crystal	symmetry	case	functional	remark	result
0.25 ML O(fcc)/Ir(111)-(2×2)	-	surface Ir atom (bonded to 9 Ir, and to S of the adsorbate; 1.0 Å below the adsorbate-free surface's top heavy atom) beside intact adsorbed SF4, coverage 0.98 per nm²	r2SCAN+rVV10	at best metastable, as a reacted form is lower	shortest bond length Ir-Ir 2.72 Å; longest bond length Ir-Ir 2.90 Å; bond length Ir-S (to the adsorbate) 2.23 Å
the reaction AlCl2F* → AlCl2* + F* on Al-terminated Ni2Al3(10-11)	-	-	harmonic transition-state theory on optB88-vdW//rev-vdW-DF2	the same calculation in rev-vdW-DF2 missed its lab check on barriers	log10 of the forward rate constant in s⁻¹ (200 °C) 6.9; log10 of the forward rate constant in s⁻¹ (300 °C) 8.0; log10 of the forward rate constant in s⁻¹ (400 °C) 8.8; log10 of the backward rate constant in s⁻¹ (300 °C, per site at unit coverages) 10.5; log10 of the reaction probability per collision from the gas (300 °C) 0.0
bare AlN(10-10)	-	reaction WF6 → WF5* + F* (dissociative adsorption), 0.93 nm² cell	rev-vdW-DF2//r2SCAN+rVV10	r2SCAN+rVV10 missed its lab check on barriers; a lower path may exist; other bonds change too	reverse barrier 2.66 eV
gaseous TiF2(NH3)	-	name: amminedifluorotitanium	binary-encounter-Bethe (BEB) theory on G0W0 levels//ωB97X-D3(BJ)	not checked against measurements	total electron-impact ionization cross section at 50 eV 8.70 Å²; total electron-impact ionization cross section at 70 eV 9.68 Å²; total electron-impact ionization cross section at 100 eV 9.94 Å²; total electron-impact ionization cross section at 200 eV 8.62 Å²; total electron-impact ionization cross section at 500 eV 5.47 Å²; total electron-impact ionization cross section at 1000 eV 3.42 Å²
the reaction Ni(EtCp)2(g) → Ni(s) + 2 cyclo[C(CHCH3)CHCHCHCH](g) + H2(g)	-	-	RPBE//rev-vdW-DF2	this method missed its lab check, putting depositions too far uphill	electronic reaction energy 1.06 eV; reaction free energy with each gas at 1 bar (200 °C) -0.63 eV; reaction free energy with each gas at 1 bar (300 °C) -0.93 eV; reaction free energy with each gas at 1 bar (400 °C) -1.22 eV
substitutional H replacing one Si atom at a depth of 0.3 Å beneath the Si-terminated C49-TiSi2(021) surface	-	axes a < c < b, H sits at the side of the vacancy, whose formation is included	RPBE on rescaled rev-vdW-DF2 geometries	the same calculation in rev-vdW-DF2 missed its lab check on pure metals; the real surface would probably be partly covered by its own adatoms	substitution energy (H taken from gaseous ½ H2, Si returned to solid Si) 0.44 eV; segregation energy (from the like site 5.1 Å deep, negative if this site is favored) -1.47 eV
amorphous SiO2 slab bearing 4.1 OH per square nanometer of surface	-	band of the bend of OH bonded to Si (mixed with the motion of the slab's own bonds; the 3rd highest in wavenumber of 3 such; 2 modes per cell) at the reacting site after the step O-H* + O-MoOCl3* → (O)2MoOCl2* + HCl (earlier: MoOCl4 binds at O-H and loses Cl as HCl), 1.5 nm² cell	rev-vdW-DF2	such values missed their lab check in r2SCAN+rVV10; one small patch, and a learned potential made the glass; the product may have lower forms	harmonic wavenumber (intensity-weighted mean) 840 cm-1
Si3H8* → SiH3SiH2SiH2* + H* on Co/Si-terminated CoSi(100) with 3.4 preadsorbed CH2CHCH2 per nm²	-	1.17 nm² cell	harmonic transition-state theory on rev-vdW-DF2	this method missed its lab check on clean surfaces' barriers; the layer rearranges into a higher form than its reference, and a lower one may exist	log10 of the reaction probability per collision from the gas (300 °C, if the layer doesn't block it) 0.0
cubic yttrium oxide	Ia-3	point defect Hf_Y, on the Y site with 6 O neighbours at a mean 2.28 Å, net spin 1 μB at charge 0 and 0 μB at charge -1, in a metastable form at charge -1	HSE06 hybrid DFT	the host itself traps this carrier about as well	transition level above valence band (0/-1) 5.60 eV; transition level below conduction band (0/-1) 0.06 eV
Al(CH3)2Cl* → Al(CH3)2* + Cl* on NiAl(110), Al/Ni termination, 2.4 OCH(CH3)CH2NMe2 per nm² precoverage	-	1.64 nm² cell, dmap: 1-dimethylamino-2-propoxide	rev-vdW-DF2	this method missed its lab check on clean surfaces' barriers; the layer has a lower arrangement that the search missed; any barrier to entering the layer is left out	energy of the transition state relative to the gas-phase reactant -0.39 eV
tungsten diselenide	P63/mmc	2H polytype, in shear on (0001) along [2-1-10], other stresses relaxed	r2SCAN+rVV10	-	true shear stress (at 1.4% shear strain) 0.22 GPa; true shear stress (at 3.5% shear strain) 0.50 GPa; true shear stress (at 5.2% shear strain) 0.63 GPa; true shear stress (at 6.1% shear strain) 0.67 GPa; true shear stress (at 7% shear strain) 0.68 GPa; true shear stress (at 7.9% shear strain) 0.67 GPa
α-quartz germanium dioxide	P3121	Al_Ge-P_Ge pair, charge 0, atom: Al with 4 O at 1.72 to 1.81 Å, part of the defect	HSE06 ΔSCF on r2SCAN geometries	such values missed their lab check, which had only other elements	core-level Al 2p binding-energy shift (relative to Al on Ge's site at charge -1) 1.10 eV
HfSiO4	I41/amd	Pd on Si's site	r2SCAN meta-GGA	-	distance from the Pd atom to its nearest neighbour, O (charge -4) 1.99 Å; displacement of the Pd atom from the lattice site (charge -4) 0.87 Å
GaN(0001) with a 3:4 F:top-layer Ga ratio, after substitution of 5.7 N nm⁻² by 3 F apiece	-	reaction N(surface) + 3 HF(g) → 3 F(surface) + NH3(g), 1.05 nm² cell	RPBE//r2SCAN+rVV10	not checked against measurements; a rebuilt layer, which a real surface needn't reach; the polar slab has an unscreened field	mean reaction energy (from zero up to this coverage) -1.54 eV; mean reaction energy (from 3.8 per nm² up to this coverage) -1.54 eV
anatase (titanium dioxide)	-	point defect Y_Ti, charge 0, spin 1/2, about C2v symmetry, nucleus: O with 3 Ti at 1.91 to 2.00 Å, 2.67 Å from the atom with the most spin, mean of 4 alike	HSE06 hybrid DFT	a lower, rearranged state exists	isotropic ¹⁷O hyperfine coupling a -9.59 MHz; axial ¹⁷O hyperfine coupling b (A∥ = a + 2b) -6.35 MHz; net spin on the atom (in its Voronoi cell) 0.035 electrons; net s spin on the atom (in its PAW sphere) 0.001 electrons; net p spin on the atom (in its PAW sphere) 0.032 electrons
rutile TiO2 with 2 In_Ti and 1 V_O per 16-f.u. cell	-	lowest arrangement found, stress-free, space group P1	DD-PBE0 on r2SCAN+rVV10 geometries	not checked against measurements; the rutile cell can't hold a distortion that may lower it	theoretical band gap 3.5 eV
OH-terminated α-Al2O3(0001) with 15.3 bridging OH nm⁻²	-	band of the Mo-O stretch of O bonded to Al and Mo (one mode per cell) at the reacting site before the step O-MoCl4* + H2O → O-MoCl3(OH)* + HCl (earlier: MoCl5 binds at O-H and loses Cl as HCl), 1.4 nm² cell	r2SCAN+rVV10	such values missed their lab check in r2SCAN+rVV10	harmonic wavenumber 924 cm-1; harmonic wavenumber with D in place of H 923 cm-1
amorphous oxide with a metal composition of In:Ga:Zn = 1:1:4	-	Ga atom (with a share of the trapped electrons; neighbours O at 1.88, 1.90 and 1.92 Å; nearest metal In at 2.58 Å; 1.55 Å from the defect) at an O vacancy with one H 4.2 Å away (charge -1; as H on metal; the missing O was bonded to 1 In and 3 Zn; the metals nearest to the vacant site are Ga at 1.5 Å, In at 1.8 Å, Zn at 2.5 Å, Zn at 2.6 Å and Zn at 3.3 Å)	r2SCAN meta-GGA	not checked against measurements; a learned potential made the glass; metals trap two of the electrons, and in HSE06 such forms are almost never as stable as charge +1; without the cell's charged background, about 0.2 eV higher per unit of positive charge; with the core hole its sign may differ	initial-state Ga 1s binding-energy shift (relative to its element's mean in the defect-free film) 0.20 eV; initial-state Ga 1s binding-energy shift (relative to the same atom without the defect) 0.22 eV
amorphous In-Ga-O with In:Ga = 1:5	-	O atom (bonded to 2 In and 1 Ga at 1.92 to 2.05 Å), defect-free, quenched sample 7	LAK on r2SCAN geometries	such values missed their lab check; a learned potential made the glass	quadrupole coupling C_Q of ¹⁷O 5.63 MHz
amorphous Ga-Zn-O with Ga:Zn = 1:5	-	Zn atom (bonded to 4 O at 1.94 to 2.03 Å), defect-free, quenched sample 6	r2SCAN with semicore states	such values missed their lab check; a learned potential made the glass	quadrupole coupling C_Q of ⁶⁷Zn -17.8 MHz
the reaction AlH(CH3)2* → Al(CH3)2* + H* on Al-terminated Al3Ta(110) precovered with 5.7 I per nm²	-	1.4 nm² cell	harmonic transition-state theory on RPBE//rev-vdW-DF2	any barrier to entering the layer is left out	log10 of the reaction probability per collision from the gas (300 °C, if the layer doesn't block it) -6.6
TaSi2(10-12) surface reaction SiH2Cl2* → SiHCl2* + H* (Si-terminated slab, 11.8 at./nm² of preadsorbed Si)	-	1.53 nm² cell	RPBE//rev-vdW-DF2	the reactant is unbound in this method, so this means little	activation barrier from the adsorbed reactant 0.84 eV
reaction of gaseous Mo(CH2CHCH2)Cp(CO)2 with TiCl4 to give MoCpCl(CO)2 and Ti(CH2CHCH2)Cl3	-	-	PW6B95-D3(BJ)//ωB97X-D3(BJ)	not checked against measurements	transition-state enthalpy at 298 K (relative to the separated reactants, singlet path, step 2 of 2) 136.4 kJ/mol
Si0.75Ge0.25(110)/SiO2 heterostructure with the Si0.75Ge0.25 epitaxially strained to Si	-	O atom (bonded to 2 Si at 1.61 to 1.65 Å with an angle of 138°; 3.3 Å from the defect's centre; 0.4 Å into the amorphous SiO2 from the interface) at a Si dangling bond (backed by three Si, a centre of the Pb family) (charge 0; spin moment 1 μB; 1.0 Å into the Si0.75Ge0.25 from the interface) in a stack	PBEsol ΔSCF on HSE06 geometries	atoms' shifts narrowly missed their lab check; one small model of the interface; the mean of any spin-split line	core-level O 1s binding-energy shift (relative to the mean line inside the amorphous SiO2 without the defect) -1.02 eV
amorphous Ga-Zn-O with Ga:Zn = 1:2	-	Zn atom (bonded to 4 O; 3.35 Å from the defect) at an O vacancy (charge 0; the missing O was bonded to 1 Ga and 3 Zn; nearest metals Zn at 1.5 Å, Ga at 1.7 Å, Zn at 2.2 Å, Zn at 2.2 Å and Zn at 3.3 Å)	r2SCAN meta-GGA	such values missed their lab check; a learned potential made the glass	quadrupole coupling C_Q of ⁶⁷Zn -19.5 MHz; field-gradient asymmetry η 0.77
β-Si3N4(0001) surface terminated with 6.0 NH2 and 6.0 NH per nm²	-	band of the antisymmetric N-B stretch of BH2 bonded to B and N (2 modes per cell) at the reacting site after the step N-H* + B2H6 → N-B2H5* + H2, 1.5 nm² cell	rev-vdW-DF2	not checked against measurements; the product may have lower forms	infrared intensity (per cell, field normal to the surface) 20 km/mol
amorphous SiO2 on amorphous InGaZnO4	-	O atom (bonded to 1 N at 1.26 Å and 1 Ga at 1.99 Å with an angle of 106°; bonded to the added N; 2.3 Å into the amorphous InGaZnO4 from the interface) at an O vacancy with added N (charge +5; 2.1 Å into the amorphous InGaZnO4 from the interface) in a stack	HSE06 hybrid DFT	one small model of the interface; includes a wider rearrangement of the stack; an unsure alignment; atoms move off their sites; the passivant doesn't stay bonded at the defect	intrinsic-atomic-orbital (IAO) charge of O (ground state) -0.33 e
gas-phase abstraction NbH3Cp2 + O → NbH2Cp2 + OH	-	-	r2SCAN-D4 on a saddle from the learned potential OrbMol-v2	not checked against measurements; DFT didn't confirm this saddle	transition-state electronic energy relative to the separated reactants (triplet path) -8.5 kJ/mol
amorphous InGaZnO4 with 6.9 OH per nm²	-	gain peak (mostly the O-H stretch of OH bonded to two Ga) in the infrared difference spectrum (after less before, reacting groups only, field normal to the surface, 20 cm-1 line width) of the step O-GaMe2* + H2O → O-GaMe(OH)* + CH4 (earlier: GaMe3 binds at O-H and loses Me as CH4), 1.2 nm² cell	r2SCAN+rVV10	such values missed their lab check in r2SCAN+rVV10; one small patch, and a learned potential made the glass; the product may have lower forms	harmonic wavenumber 3813 cm-1
amorphous In-Zn-O with In:Zn = 1:5	-	Zn atom (bonded to 4 O; 3.41 Å from the defect) at an O vacancy with one H 2.6 Å away (charge +1; as H on metal; the missing O was bonded to 1 In and 3 Zn; the metals nearest to the vacant site are Zn at 2.4 Å, Zn at 2.6 Å, Zn at 2.7 Å, In at 2.9 Å and Zn at 3.1 Å)	LAK on r2SCAN geometries	such values missed their lab check; a learned potential made the glass; includes a lasting rearrangement of the glass; the sign means little, as η is near 1	quadrupole coupling C_Q of ⁶⁷Zn 16.6 MHz
silicon-I	-	Ga_Si-Co_i pair, charge 0, spin 1, about C3v symmetry, nucleus: Si with 4 Si at 2.35 to 2.36 Å, 4.49 Å from the atom with the most spin, mean of 6 alike	PBEsol on HSE06 geometries	-	net spin on the atom (in its Voronoi cell) 0.016 electrons
gaseous Ti(NMe2)3(O2CH)⁺	-	doublet, cation of: tris(dimethylamido)(formato)titanium	ωB97X-D3(BJ)	-	Hirshfeld charge on the Ti atom 0.54 e; least positive Hirshfeld charge on one dimethylamido ligand 0.11 e; most positive Hirshfeld charge on one dimethylamido ligand 0.36 e; Hirshfeld charge on the formato ligand -0.12 e; Hirshfeld spin population on the Ti atom -0.06; lowest Hirshfeld spin population on one dimethylamido ligand 0.01